First-principles data

Within LDA, cubic LiLaNiSi (F-43m) is found to have a hole mass (harmonic mean over directions) of 1.004 m_e.